Computed values

Pt₂Zn₃ (space group C2/m) | r2SCAN meta-GGA | shortest Zn–Zn bond length: 2.54 Å | nearest-neighbour bond length d(Pt–Zn): 2.57 Å
Ta₆Ru₅Pt (space group Immm) | r2SCAN meta-GGA | Ta-5d N(E_F) per eV per Ta atom: 0.90 | Ru-4d N(E_F) per eV per Ru atom: 0.61 | Pt-5d N(E_F) per eV per Pt atom: 0.28
La₂Pd₆Ge (space group C2/m) | r2SCAN meta-GGA | 400–700 nm absorption cross section per volume of a sphere in water in the small-particle limit: 16 μm²/μm³ | 700–1350 nm absorption cross section per volume of a sphere in water in the small-particle limit: 5.4 μm²/μm³
Mg(SH)I (space group P6₃mc) | r2SCAN+rVV10 | V_zz at the Mg nucleus: 0.51 ×10²¹ V/m² | magnesium electric field gradient (EFG) asymmetry parameter: 0.00 | magnitude of e²qQ/h at the Mg site: 2.46 MHz | position of the highest-frequency peak in the magnesium NQR spectrum: 0.738 MHz | V_zz at the H nucleus: 2.13 ×10²¹ V/m² | hydrogen electric field gradient (EFG) asymmetry parameter: 0.00
CaZr₂H₇ (space group I4mm) | r2SCAN meta-GGA | formation enthalpy: -0.61 eV/atom
In3AlSb4 (space group I-42m), 121Sb Mössbauer spectrum | r2SCAN+rVV10 | Sb isomer shift δ (vs. InSb): 0.72 mm/s | Sb quadrupole coupling constant: 1.84 mm/s | V_zz at the Sb nucleus: -4.20 ×10²¹ V/m² | antimony electric field gradient (EFG) asymmetry parameter: 0.36
BaMgAu₄In₂ (space group R3̄m) | r2SCAN meta-GGA | CIE 1976 lightness: 85 | a*: -1 | CIE 1976 b* coordinate: -3 | colour coordinate C* (CIELAB): 4
skutterudite RhP₃ | r2SCAN meta-GGA | interband contribution to ε_2 at 0.5 eV: 0.31 | interband contribution to ε_2 at 0.75 eV: 0.12 | interband contribution to ε_2 at 1 eV: 0.36 | interband contribution to ε_2 at 1.25 eV: 0.81 | interband contribution to ε_2 at 1.5 eV: 1.4 | interband contribution to ε_2 at 2 eV: 3.6
LaPdSn₃ (space group I4mm) | r2SCAN meta-GGA | formation enthalpy: -0.65 eV/atom
PtTe₂Se₂ (space group C2/m) | r2SCAN+rVV10 | bare intraband plasma frequency ħω_p: 2.17 eV | lowest bare plasma energy over all polarisations: 1.53 eV | lowest plasmon excitation energy: 18.00 eV | fraction of incident sunlight absorbed by an opaque specimen: 56 % | luminous transmittance of a 10 nm thick film: 29 % | spectral width of the hyperbolic regime: 0.00 eV
Zr₆Al₂S (space group P2₁/c) | r2SCAN meta-GGA | nearest-neighbour bond length d(Zr–S): 2.52 Å | nearest-neighbour bond length d(Zr–Al): 2.81 Å
MgCo2Ga (space group P4/mmm) | r2SCAN meta-GGA | real permittivity ε′ at 633 nm: -2.3 | imaginary dielectric function ε_2(633 nm): 22
Rh2In3 (space group Immm) | r2SCAN meta-GGA | CIE 1976 lightness: 72 | a*: 5 | CIE 1976 b* coordinate: 5 | colour coordinate C* (CIELAB): 7
SrAgZn2Al (space group Imm2) | r2SCAN meta-GGA | bulk elastic modulus: 59 GPa
RbHgCl3 (space group C2/m) | r2SCAN+rVV10 | electron DOS effective mass: 0.57 m0 | conduction band effective density of states N_c at room temperature: 1.1e+19 cm⁻³ | gap to the next-higher conduction band: 0.83 eV | effective mass of holes: 2.8 m0 | hole DOS effective mass: 3.1 m0 | effective density of states at the valence band edge at room temperature: 1.3e+20 cm⁻³
BaTc2F11 (space group I4/mcm) | r2SCAN meta-GGA | mean atoms-in-molecules (AIM) basin volume for Ba: 25.0 Å^3 | mean atoms-in-molecules (AIM) basin volume for Tc: 9.9 Å^3 | mean atoms-in-molecules (AIM) basin volume for F: 15.3 Å^3